KSnS3 (P-1, #2) by r²SCAN+rVV10 -> m_e* at 15° from c 0.37 m_0, m_e* at 20° from the (100) plane normal 1.3 m_0, effective electron mass along a direction 20° from [010] 1.9 m_0
Eu3SnI8 (R-3m, #166) by r²SCAN+rVV10 -> mean Eu Bader volume 22.0 Å³, mean Sn Bader volume 25.8 Å³, mean I Bader volume 52.1 Å³
Sr3CrN3 (P63/m, #176) by r2SCAN -> shear modulus G 33.3 GPa, Young's modulus of elasticity 82.7 GPa, transverse contraction ratio 0.24, volumetric mass density 4.33 g cm⁻³, bulk modulus −V(∂P/∂V) 50.2 GPa, universal elastic anisotropy index 0.26
Rb2CeTbSe4 (P2/m, #10) by r²SCAN+rVV10 -> electron effective mass 1.70 m_0
CaMn2O(PO4)2 (Pnma, #62) by r²SCAN+U -> effective hole mass parallel to b 0.72 m_0
Rb3Y3TiS8 (R-3m, #166) by r²SCAN+rVV10 -> V_zz at the Rb nucleus -7.62 ×10²¹ V/m², EFG asymmetry (Rb) 0.24, magnitude of the Rb quadrupole coupling constant 24.6 MHz, highest Rb NQR frequency 12.4 MHz, V_zz at the Y nucleus 3.59 ×10²¹ V/m², EFG asymmetry (Y) 0.19
C6H18ClN3O7S (P31c, #159) by r²SCAN+rVV10 shifted to the HSE06 gap -> index of refraction at 589 nm for light polarized perpendicular to the c-axis 1.65, refractive index at 589 nm for light polarized along c 1.64
La2Rh4Ga3 (Cmce) by r2SCAN -> average net Bader charge per La atom 1.44 e, average net Bader charge per Rh atom -0.87 e, average net Bader charge per Ga atom 0.20 e
MoNi5Zn4 (P4/mmm, #123) by r2SCAN -> ω_p 4.81 eV, r.m.s. Fermi speed 4.92 ×10⁵ m/s, ρ_0 × λ 11.5 ×10⁻¹⁶ Ω m², lowest free-carrier plasma energy 4.74 eV, largest principal plasma frequency 4.95 eV, ρ × λ (best axis) 10.9 ×10⁻¹⁶ Ω m²
trirutile Cr2TeO6 by HSE06 -> calculated bandgap energy 3.5 eV
CaAuZnGa2 (Imm2) by r2SCAN -> wavelength of the reflectance dip 670 nm, reflectance at the dip 55 %
C3H7N3O4S (P21/c, #14) by r²SCAN+rVV10 -> V_zz at the S nucleus 6.81 ×10²¹ V/m², EFG asymmetry (S) 0.03, magnitude of the S quadrupole coupling constant 11.4 MHz, highest S NQR frequency 5.71 MHz